Simulation summary

compound; space group; case; method; remark; formation energy from the elements [eV per atom]; observed
Er3Co2Si3; Cmcm; -; GGA-PBE; -; -0.8; -
BiGaPSb; Pmm2, #25; -; GGA-PBEsol; -; 0.1; -
Zr2CN; P4/mmm; -; GGA-PBE; doubtful: it includes the strain energy of another functional's geometry; -1.4; -
Co3Fe5Pt2; P4/mmm, #123; -; MS2; doubtful: it includes the strain energy of another functional's geometry; -0.2; -
octalithium stannate (Li8SnO6); R-3, #148; -; GGA-PBE; doubtful: it includes the strain energy of another functional's geometry; -1.8; -
Hg4SSeTe2; Pmm2, #25; -; PET-OMat-S (machine-learned potential); -; 0.0; -
CdMg2O4Zn; P3m1, #156; P3m1 configuration, 30% heteroatomic pairs; PBE+D3(BJ); doubtful: it includes the strain energy of another functional's geometry; -2.0; -
Pb2SSe; Amm2, #38; -; GGA-PBE; doubtful: it includes the strain energy of another functional's geometry; -0.5; -
BaCr2SnO6; P4/mmm; -; GGA-PBEsol; -; -2.0; -
GeO4Sn; I41/a, #88; -; GGA-PBEsol; doubtful: it includes the strain energy of another functional's geometry; -1.7; -
Al4As6Ga3P; Cm, #8; -; PET-MAD-S 1.6 (machine-learned potential); -; -0.6; -
CPtSiSn; R3m, #160; -; rev-vdW-DF2; -; 0.0; -
CuScSi; P-62m, #189; -; r2SCAN meta-GGA; doubtful: it includes the strain energy of another functional's geometry; -0.7; -
ClSbSr2; P3m1, #156; -; GGA-PBE; -; -1.5; -
AgNi2PdSi4; Pm, #6; -; r2SCAN meta-GGA; doubtful: it includes the strain energy of another functional's geometry; -0.2; -
MoTaN2; Pnnm; -; WC; doubtful: it includes the strain energy of another functional's geometry; -0.9; -
HfN4Si3; P4/mmm, #123; -; rSCAN; doubtful: it includes the strain energy of another functional's geometry; -0.2; -
Hf2ZrCN2; I4mm; -; SCAN; doubtful: it includes the strain energy of another functional's geometry; -1.7; -
rutile ruthenium oxide; -; -; DFT-LDA; -; -1.6; formation enthalpy = -305 kJ/mol
P2ScTa; P-3m1, #164; -; GGA-PBEsol; -; -1.1; -
Pb2ZrSnO6; P4mm; -; SevenNet-l3i5 (machine-learned potential); -; -1.9; -
B3InN4; Pm, #6; -; rev-vdW-DF2; -; -0.6; -
Se2Te2WZr; P3m1, #156; -; r²SCAN+rVV10; doubtful: it includes the strain energy of another functional's geometry; -0.7; -
CaCuH3; Pm-3m, #221; -; GGA-PBEsol; -; -0.4; -